Calculated properties

S–V pair (neutral atoms, isolated), spin-polarized (unrestricted), lowest state found by scalar-relativistic r2SCAN => net number of unpaired spins (0.2 Å apart) 3, net number of unpaired spins (0.25 Å apart) 1, net number of unpaired spins (0.3 Å apart) 1, net number of unpaired spins (0.35 Å apart) 1, net number of unpaired spins (0.4 Å apart) 1, net number of unpaired spins (0.45 Å apart) 1
a-Si3N4 with an areal density of 4.3 per nm² for NH2 and 4.3 per nm² for NH, inhibitor layer of chlorotrimethylsilane (bound by SiMe3Cl + H* → SiC3H9* + HCl), 1.16 nm² supercell, coverage of 0.9 molecules/nm² by r2SCAN+rVV10 (remark: one patch of a glass that a learned potential made; the slab has a lower form; this layer may not form) => highest occupied level of the slab (relative to vacuum) -4.75 eV, lowest unoccupied level of the slab (relative to vacuum) -0.93 eV
single In atom on unsupported monolayer hexagonal BN with a six-atom ring hole passivated by 6 H, one per rim atom, at the transition state for crossing the sheet by r2SCAN+rVV10 => deformation energy of the sheet 1.21 eV
fluorinated monoclinic HfO2(001), with 7.6 bridging F per nm², etch step *HfF2 + *O + HF(g) + H2O(g) → *HfF2-F + *O-H + H2O(g) (HF splitting its H-F bond over HfF2 and O, with H2O as the proton's relay), periodic surface cell, 1.06 nm² in area by HSE06-D3(BJ)//r2SCAN+rVV10 (remark: not checked against measurements; no saddle was found; the barrier from the intact adsorbed state is unknown; the surface is metastable, as it has a lower form) => overall barrier (largest rise from any state to a later one, desorption included) 0.64 eV
V(NEtMe)4 adsorbed on hydroxylated α-Al2O3(0001), with 15.3 bridging OH per nm², molecular adsorbate, areal density 0.73 nm⁻² by HSE06-D3//r2SCAN+rVV10 (remark: not checked against measurements) => adsorption energy (negative if bound) -1.10 eV
a-InGaZnO (In:Ga:Zn = 4:2:3), Zn atom (bonded to 4 O; 3.57 Å from the defect) at interstitial H (charge -1; as H on metal; nearest metals In at 1.7 Å, In at 2.4 Å, In at 3.1 Å, Zn at 3.3 Å and Zn at 3.6 Å) by LAK on r2SCAN geometries (remark: such values missed their lab check; a learned potential made the glass; usually not the lowest form at this charge) => quadrupole coupling C_Q of ⁶⁷Zn -19.5 MHz
H-covered Ge(110), reaction BCl3(g) + H* → BCl2* + HCl(g) (exchange with a surface group; the two bonds swap partners) at a surface Ge atom, slab model with a 1.36 nm² lateral cell by r2SCAN+rVV10 (remark: not checked against measurements) => activation barrier (from the adsorbed state) 1.69 eV, transition-state energy (relative to the separated reactants) 1.41 eV, reverse barrier (from the adsorbed products) 0.82 eV, overall barrier (largest rise from any state to a later one, desorption included) 1.69 eV
single S_Al defect 2.8 Å beneath the Al-terminated RuAl(100) surface by BEEF-vdW on rescaled rev-vdW-DF2 geometries (remark: the same calculation in rev-vdW-DF2 missed its lab check on pure metals) => substitution energy (S taken from gaseous H2S minus H2, Al returned to solid Al) 2.09 eV, segregation energy (from the like site 5.8 Å deep, negative if this site is favored) 0.39 eV
A15 SbTa3, crystal structure from r2SCAN by PBEsol + Boltzmann transport with a constant mean free path (remark: the same calculation in r2SCAN missed its lab check) => apparent carrier density from the size of the mean Hall coefficient at 295 K 1.43 ×10²² cm⁻³, Hall mobility at 295 K per nm of mean free path 1.44 cm²/(V s)
gaseous Ru(CO)(PF3), name: carbonyl(trifluorophosphine)ruthenium by ωB97M-V//ωB97X-D3(BJ) => Ru 4d share of the extra electron's orbital in the relaxed anion 54 %, P 3p share of the extra electron's orbital in the relaxed anion 11 %, C 2p share of the extra electron's orbital in the relaxed anion 8 %, P 3s share of the extra electron's orbital in the relaxed anion 6 %, O 2p share of the extra electron's orbital in the relaxed anion 6 %, C 2s share of the extra electron's orbital in the relaxed anion 4 %
amorphous InGaZnO4 (cooled at 270 K/ps), O atom (neighbours Ga at 1.90 Å (which has 4 O), Ga at 1.95 Å (4 O), Zn at 2.09 Å (4 O), In at 2.27 Å (2 O); 2.98 Å from the defect) at an O vacancy holding one H (charge -1; as H on metal; the missing O was bonded to 2 In and 2 Zn; nearest metals Zn at 1.7 Å, Zn at 1.9 Å, In at 2.7 Å, In at 2.7 Å and Ga at 3.2 Å) by HSE06 on r2SCAN geometries (remark: such values missed their lab check; a learned potential made the glass; metals trap two of the electrons, and in HSE06 such forms are almost never as stable as charge +1; includes a lasting rearrangement of the glass) => quadrupole coupling C_Q of ¹⁷O 2.88 MHz, field-gradient asymmetry η 0.35
Si(100)-(2×1), with one H on each dimer atom, reaction Si-H* + Ru(EtCp)2 → Si-Ru(EtCp)* + EtCpH (Ru(EtCp)2 = bis(ethylcyclopentadienyl)ruthenium) at a full inhibitor layer of butylphosphonic acid (bound by BuPO3H2 + H* → PC4H10O3* + H2; 5.1 per nm²), less one molecule per cell,, 1.18 nm² cell, gas at 10 Pa by transition-state theory on HSE06-D3(BJ)//r2SCAN+rVV10 (remark: not checked against measurements; a structure isn't fully relaxed; a surface atom is drawn up, over an unknown barrier; from a constrained structure, not a true saddle; its electronic state is in doubt; other bonds change too; the final products' energy is unknown; with estimated vibrations) => log10 of the net rate per site in s⁻¹, ignoring competing reactions (150 °C) -81.3, log10 of the net rate per site in s⁻¹, ignoring competing reactions (250 °C) -66.4, log10 of the net rate per site in s⁻¹, ignoring competing reactions (350 °C) -56.3
4H-SiC (P63mc), Ru on Si's site, in its lowest form at each charge by r2SCAN meta-GGA (remark: not checked against measurements) => lowest principal value of the elastic dipole (positive if it expands the crystal) (charge -1, Fermi level at the valence band top) 5.2 eV, middle principal value of the elastic dipole (positive if it expands the crystal) (charge -1, Fermi level at the valence band top) 5.2 eV, highest principal value of the elastic dipole (positive if it expands the crystal) (charge -1, Fermi level at the valence band top) 15.4 eV
rutile TiO2 with 1 Mg for Ti and 1 interstitial Mg in 8 formula units, lowest arrangement found, stress-free, space group P1, the ideal rutile cell's axes a ≤ b by DFT (PBEsol) (remark: not checked against measurements) => lattice constant a 4.967 Å, lattice constant b 5.073 Å, lattice constant c 2.871 Å, volume per formula unit 35.74 Å³, largest deviation of a cell angle from 90° 8.8 degrees
interstitial H near the interface of Al2O3 on GaN(0001), 2.0 Å into the amorphous Al2O3 from interface 2, the N face, (000-1), of GaN against Al2O3, bonded to 1 O at charge +1, bonded to 2 Al at charge -1 by r2SCAN meta-GGA (remark: one site in one model; shallow levels aren't counted; its depth differs with its charge) => stable charge with the Fermi level at the VBM of GaN 1 e, stable charge with the Fermi level at the CBM of GaN -1 e
a free-standing (001) film of 6 cation layers cut from β (C2/m) Ga2O3, indexed on a 12.2 × 3.0 × 5.8 Å cell, 2×1 cell, with 2 NH3 taken up on each face per 37 Å² cell by r2SCAN+rVV10 (remark: not checked against measurements; sensitive to the arrangement of H) => magnitude of the difference between its faces' vacuum levels 0.43 eV, change in ionisation energy from the bare film (from the bulk band edge, mean of both faces) -3.37 eV
gas-phase dissociative ionization e⁻ + AsCl2(SMe) → AsCl(SMe)⁺ + Cl + 2 e⁻ by CCSD(T)//ωB97X-D3(BJ) (remark: not checked against measurements) => thermochemical threshold energy at 0 K 10.73 eV
[Cu(C5H8NO2)(H2O)] dissolved in water, distorted T-shaped, singlet, ligand bound by 1 amine N and 1 carboxyl O; ligand, in any protonation state: L-prolinate by B3LYP-D4/C-PCM with no outer waters => highest harmonic wavenumber 3815 cm-1
1,2,4-triazole adsorbed on hydroxylated monoclinic ZrO2(-111), with 4.5 bridging OH per nm², molecular adsorbate, areal density 0.75 nm⁻² by r2SCAN+rVV10 (remark: not checked against measurements) => adsorption energy (negative if bound) -1.46 eV
Al(CH3)F* → AlF* + CH3* on Al/Co-terminated CoAl(110) by r2SCAN+rVV10//rev-vdW-DF2 (remark: the same calculation in rev-vdW-DF2 missed its lab check; the slab's lower magnetic state isn't used) => activation barrier from the adsorbed reactant 0.11 eV
C54 TiSi2 with Al substituted on Ti sites at the (011) twin boundary, one solute per 1.13 nm² of boundary, lattice parameters ordered a < b < c by r2SCAN meta-GGA (remark: not checked against measurements; the fracture surfaces are metastable) => Rice-Wang change in the work of separation per solute atom (negative if embrittling) (solute left where the cleavage finds it) -1.95 eV, change in the work of separation per area (solute left where the cleavage finds it) -0.28 J/m², free-surface segregation energy from a substitutional site in bulk TiSi2 (negative if bound) (solute left where the cleavage finds it) -2.47 eV
F⁻ + GaHCl⁺ ion-pair channel of gas-phase GaHFCl under electron impact by ωB97M-V//ωB97X-D3(BJ) (remark: not checked against measurements) => thermochemical threshold energy at 0 K 9.58 eV
all-amorphous Al2O3-on-InGaZnO4 stack, Ga atom (bonded to 5 O at 1.87 to 2.03 Å; 5.6 Å into the amorphous InGaZnO4 from the interface) in a stack by PBEsol ΔSCF on HSE06 geometries (remark: atoms' shifts narrowly missed their lab check; one small model of the interface) => core-level Ga 2p binding-energy shift (relative to the mean line inside the amorphous InGaZnO4) -0.06 eV, initial-state part of the Ga 2p shift (relative to the mean line inside the amorphous InGaZnO4) -0.08 eV, final-state (screening) part of the Ga 2p shift (relative to the mean line inside the amorphous InGaZnO4) 0.02 eV
the reaction CH2NH2* → CHNH2* + H* on Cu(111) by RPBE//rev-vdW-DF2 => activation barrier from the adsorbed reactant 0.99 eV